Crystal & Symmetry & Case & Theory & Remark & Result \\
\hline
amorphous In-Ga oxide (In:Ga = 1:1) & - & In atom (neighbours O at 2.00, 2.04, 2.23 and 2.39 Å; H at 1.81 Å; nearest metal Ga at 3.26 Å; 1.63 Å from the defect) at an O vacancy holding one H (charge -1; as H on metal; the missing O was bonded to 3 In; nearest metals In at 1.6 Å, In at 2.1 Å, Ga at 3.1 Å, In at 3.5 Å and In at 3.6 Å) & HSE06 ΔSCF on r2SCAN geometries & not checked against measurements; a learned potential made the glass; it may ionize in a larger cell; metals trap two of the electrons, and in HSE06 such forms are almost never as stable as charge +1; without the cell's charged background, about 0.2 eV higher per unit of positive charge & In 3d chemical shift in binding energy, referenced to the average of all In sites in the defect-free film 0.00 eV \\
amorphous InGaZnO4 quenched at 270 K/ps & - & In atom (with a share of the trapped electrons; neighbours O at 2.17, 2.23, 2.35 and 2.37 Å; nearest metal Ga at 2.71 Å; 1.99 Å from the defect) at an O vacancy (charge 0; the missing O was bonded to 1 In and 2 Ga; nearest metals Ga at 1.7 Å, In at 2.0 Å, Ga at 2.1 Å, Ga at 3.0 Å and Zn at 3.3 Å) & r2SCAN ΔSCF & not checked against measurements; a learned potential made the glass & In 3d chemical shift in binding energy, referenced to the average of all In sites in the defect-free film -0.10 eV \\
amorphous ternary oxide containing indium and gallium in a mole ratio of 3 to 1 & - & In atom (neighbours O at 2.16, 2.19, 2.20, 2.21 and 2.25 Å; H at 1.81 Å; nearest metal In at 3.24 Å; 1.81 Å from the defect) at interstitial H (charge -1; as H on metal; nearest metals In at 1.8 Å, In at 2.1 Å, In at 3.1 Å, In at 3.5 Å and In at 3.7 Å) & r2SCAN ΔSCF & not checked against measurements; a learned potential made the glass; usually not the lowest form at this charge; without the cell's charged background, about 0.2 eV higher per unit of positive charge & In 3d chemical shift in binding energy, referenced to the average of all In sites in the defect-free film -0.56 eV \\
amorphous InGaZnO_x (In/Ga/Zn molar ratio 5/1/3) & - & In atom (with a share of the trapped electrons; neighbours O at 2.12, 2.21, 2.22, 2.23 and 2.23 Å; nearest metal Zn at 2.91 Å; 2.06 Å from the defect) at an O vacancy (charge 0; the missing O was bonded to 2 In and 1 Zn; nearest metals In at 1.4 Å, In at 2.1 Å, Zn at 2.2 Å, In at 3.2 Å and Zn at 3.3 Å) & HSE06 ΔSCF on r2SCAN geometries & not checked against measurements; a learned potential made the glass & In 3d chemical shift in binding energy, referenced to the average of all In sites in the defect-free film -0.30 eV \\
amorphous InGaZnO_x (In/Ga/Zn molar ratio 3/1/1) & - & In atom (with a share of the trapped electrons; neighbours O at 2.14, 2.15, 2.31 and 2.33 Å; nearest metal In at 3.04 Å; 2.55 Å from the defect) at interstitial H (charge -1; as a hydroxyl; nearest metals In at 2.5 Å, In at 2.6 Å, In at 2.7 Å, Zn at 2.8 Å and In at 2.8 Å) & LAK ΔSCF on r2SCAN geometries & not checked against measurements; a learned potential made the glass; metals trap two of the electrons, and in HSE06 such forms are almost never as stable as charge +1; includes a lasting rearrangement of the glass; without the cell's charged background, about 0.2 eV higher per unit of positive charge & In 3d chemical shift in binding energy, referenced to the average of all In sites in the defect-free film -0.40 eV \\
amorphous In-Ga-Zn oxide (In:Ga:Zn = 5:1:6) & - & In atom (neighbours O at 2.03, 2.13, 2.22 and 2.24 Å; H at 1.85 Å; nearest metal Ga at 2.85 Å; 1.85 Å from the defect) at an O vacancy holding one H (charge -1; as H on metal; the missing O was bonded to 1 In, 1 Ga and 2 Zn; nearest metals Zn at 2.0 Å, In at 2.1 Å, Zn at 2.3 Å, Ga at 2.4 Å and Zn at 2.9 Å) & LAK ΔSCF on r2SCAN geometries & not checked against measurements; a learned potential made the glass; it may ionize in a larger cell; metals trap two of the electrons, and in HSE06 such forms are almost never as stable as charge +1; without the cell's charged background, about 0.2 eV higher per unit of positive charge & In 3d chemical shift in binding energy, referenced to the average of all In sites in the defect-free film -0.22 eV \\
amorphous ternary oxide containing indium and zinc in a mole ratio of 1 to 2 & - & metal with a share of the trapped electrons at an O vacancy (charge 0) & HSE06 ΔSCF on r2SCAN geometries & not checked against measurements; a learned potential made the glass; some sites may ionize in a larger cell; some sites aren't minima in HSE06; some sites include a lasting rearrangement of the glass & mean In 3d core-level binding-energy shift over 10 In sites (relative to the In mean in the defect-free film) -0.30 eV; In 3d BE shift vs. the defect-free film's In mean (lowest of 10 In sites) -0.77 eV; In 3d BE shift vs. the defect-free film's In mean (highest of 10 sites occupied by In) 0.27 eV; site-to-site variation (1σ) in the In 3d core-level shift across the 10 sites where the atom in question is In 0.39 eV; ΔEB(In 3d) relative to the In average in the defect-free film (mean of the 4 sites coordinated to 3 O) -0.09 eV; ΔEB(In 3d) relative to the In average in the defect-free film (mean of the 3 sites coordinated to 4 O) -0.27 eV \\
zinc blende InP & F-43m, cubic & O interstitial, charge 0, atom: In with 1 O at 2.09 Å and 3 P at 2.52 to 2.53 Å, 2.1 Å from the defect & HSE06 ΔSCF on r2SCAN geometries & such values missed their lab check, which had only other elements; one k-point can split like atoms by about 0.3 eV & In 3d core-level shift relative to the perfect crystal -0.04 eV \\